DFT results

r²SCAN gives tetragonal MgCuIn4 [I4/mcm, #140] an electronic density of states near the Fermi level (within about 0.4 eV) of 0.284 states/eV per atom.
r²SCAN gives orthorhombic CsK2Cl3(010) surface [Immm, #71] (6.6 Å film) an ionization potential (IP) of 6.23 eV.
r²SCAN predicts that a neutral oxygen vacancy defect in trigonal Pu2O2S [P-3m1, #164] (30-atom cell, from the pure elements) (remark: doubtful: it includes the strain energy of another functional's geometry) has a formation enthalpy of 5.79 eV.
HSE gives triclinic Mg3ZnGa4 [P-1, #2] an electronic density of states near the Fermi level (within about 0.4 eV) of 0.301 states/eV per atom.
HSE predicts that monoclinic Pd8Sn3 [C2/m, #12] has an electronic density of states near the Fermi level (within about 0.4 eV) of 0.296 states/eV per atom.
sX-LDA gives trigonal Cs3RbK2Sb2(11-20) surface [P3m1, #156] (12.3 Å film) (remark: doubtful) a computed direct gap Eg,dir of 0.297 eV.
HSE12s gives Li substituting for Pt (next to 3 Pt and 3 Te) in mitrofanovite Pt3Te4 [R-3m] (1 in 12) an electronic density of states near the Fermi level (within about 0.4 eV) of 0.284 states/eV per atom.
r²SCAN gives iron on the cobalt site (next to 6 Co, 2 Pd and 4 Pt) in tetragonal Co5Pt2Pd [I4/mmm, #139] (1 in 20) (remark: doubtful: the cells may differ in a second way, such as a distortion that only some of them made, so their differences needn't come from the stated change) a unit-cell parameter a of 5.290 angstrom, a unit-cell parameter c of 7.314 angstrom and a relative variation of the volume per atom of -0.403 %.
vdW-DF2 predicts that tetragonal Y2ZnAl [P4/mmm, #123] has an electronic density of states near the Fermi level (within about 0.4 eV) of 0.680 states/eV per atom.
r²SCAN predicts that orthorhombic Sc2Te3(001) surface [Fddd, #70] (12.2 Å film) has a surface energy of 0.36 J m-2.
r²SCAN predicts that a neutral yttrium vacancy defect (next to 1 Ge, 2 S and 3 Se) in triclinic Y6Ge2Se3S [P-1, #2] (36-atom cell, from the pure elements) has a formation enthalpy of 2.20 eV.
HSEsol gives hexagonal Ba3Sr(11-20) surface [P-6m2, #187] (4.3 Å film) (remark: doubtful: it includes the strain energy of another functional's geometry) a surface energy of 0.37 J m-2.
GGA-PBEsol predicts that hafnium on the tantalum site in tetragonal Ti3TaIn2 [P4/mmm, #123] (1 in 4) has a substitution energy E_sub of 0.42 eV.
r2SCAN+rVV10 predicts that neutral antimony on the nickel site (next to 8 Ni and 4 Sb) in tetragonal Ni6InSb [P4/mmm, #123] (32-atom cell) (remark: doubtful: the average over energy may be far from the value at the Fermi level itself, and can even change the other way) has an electronic density of states near the Fermi level (within about 0.4 eV) of 0.624 states/eV per atom.
DFT-LDA gives tetragonal LaAg3Al(100) surface [I4mm, #107] (4.3 Å film) a work function Φ of 4.04 eV.
r²SCAN predicts that a neutral vanadium interstitial in trigonal RbMnVBr6 [P312, #149] (27-atom cell, from the pure elements) (remark: doubtful: the reference from which the result counts may be unsound) has a formation enthalpy of -2.56 eV.